Calculated properties

When the reaction Zn-O-H* + Ti(OMe)4 → Zn-O-Ti(OMe)3* + MeOH (next cycle's ligand exchange; following O-H* + ZnMe2 → O-ZnMe* + CH4 and then O-ZnMe* + H2O → O-Zn(OH)* + CH4; the grafted Zn is bonded to one O and one OH of the surface) on α-cristobalite SiO2(101) with 4.9 single silanols per nm² (1.63 nm² cell) is calculated with r2SCAN+rVV10 (remark: this method missed its lab check on barriers), the ΔE‡ relative to the adsorbed reactants is 0.81 eV, the E_TS relative to the separated reactants is -1.02 eV, the reverse barrier height measured from the adsorbed product state is 0.47 eV and the maximum rise in energy from any state to a later one on the full reaction and desorption profile is 1.24 eV. When the reaction GeH3SiH3(g) → GeH2SiH3* + H* (dissociative adsorption) at two bonded surface atoms (bare Ge and bare Ge) on otherwise H-terminated Ge(110) (1.36 nm² cell) is calculated with HSE06-D3(BJ)//r2SCAN+rVV10 with a ωB97M-V cluster correction (remark: r2SCAN+rVV10 missed its lab check on barriers), the activation energy with respect to the adsorbed reactant is 0.84 eV, the transition state energy with respect to the isolated reactants is 0.30 eV, the reverse barrier height E_b,rev is 2.27 eV and the overall activation energy, largest rise from any state to a later one is 0.84 eV. When the reaction SiH2Br2(g) → SiH2Br* + Br* (dissociative adsorption) at neighbouring atoms of two dimers in one row (bare Si and bare Si) on otherwise H-saturated Si(001)(2×1) (2.36 nm² cell) is calculated with RPBE//r2SCAN+rVV10 (remark: r2SCAN+rVV10 missed its lab check on barriers; a barrierless path may exist), the activation energy with respect to the adsorbed reactant is 0.02 eV, the transition state energy with respect to the isolated reactants is 0.13 eV, the reverse barrier height E_b,rev is 2.10 eV and the overall activation energy, largest rise from any state to a later one is 0.13 eV. We ran r2SCAN+rVV10 on the reaction OH* + HCOOH → O2CH* + H2O (surface group's replacement) on hydroxylated anatase TiO2(001) with 4.7 terminal OH/nm² (1.28 nm² cell) (remark: not checked against measurements; a higher saddle may lie on the way; the saddle covers only a later part of the step) and found that its activation energy with respect to the adsorbed reactant is 0.21 eV, its transition state energy with respect to the isolated reactants is -0.68 eV and its maximum uphill energy along the full pathway through desorption, from any state to any later one is 0.86 eV. When the reaction H* + H* → H2(g) (recombinative desorption) at two bonded surface atoms (Ga-H and N-H) on otherwise clean GaN(10-10), strained by +1.5% in its plane (1.35 nm² cell) is calculated with rev-vdW-DF2//r2SCAN+rVV10 (remark: r2SCAN+rVV10 missed its lab check on barriers), the forward reaction barrier, E_a,fwd is 2.35 eV and the reverse reaction barrier relative to the adsorbed product state is 0.73 eV. When the reaction Si-C + H2S → Si-SH + H-C of one molecule with one Si-C bond in organosilicate glass (SiCOH) with CH2 as a quarter of its bridges (modelled as Si32C16O48H32) (at the bond with the lowest transition state found) is calculated with PBE0-D3(BJ) on r2SCAN+rVV10 geometries (remark: barely checked against measurements; the glass is a bond-switching model; probably about 0.2 eV too low, to judge by coupled cluster on molecules), the ΔE‡ relative to the molecule's lowest minimum beside the bond is 2.40 eV. We ran HSE06-D3(BJ)//r2SCAN+rVV10 with a ωB97M-V cluster correction on the etch step (*Si)3CH + CH3(g) → (*Si)3C• + CH4(g) (CH3• taking H) on hydrogen-terminated 4H-SiC(000-1) with one C-H bond per top-layer C atom (0.98 nm² cell) (remark: r2SCAN+rVV10 missed its lab check on barriers; on the hexagonally stacked one of this polytype's two terraces; semilocal DFT tends to lower or remove radicals' barriers) and found that its reaction barrier measured from the adsorbed initial state is 0.47 eV, its barrier height relative to the separated reactants is 0.34 eV, its activation energy of the reverse reaction starting from the adsorbed products is 0.75 eV and its largest forward energy span between any two states of the reaction profile, including desorption is 0.47 eV. We ran HSE06-D3(BJ)//r2SCAN+rVV10 on the etch step *AsH + HI(g) → I (on 2 Ga) + *AsH-H (HI splitting its H-I bond) on GaAs(100)-(2×2), ending in As dimers with one H each (1.28 nm² cell) (remark: not checked against measurements) and found that its reaction barrier with respect to the adsorbed reactant is 0.71 eV, its TS energy relative to separated reactants is 0.17 eV, its transition-state energy relative to the final state, E_TS − E_FS is 1.21 eV and its overall energy barrier (largest energy rise from any state to any later state) is 0.71 eV.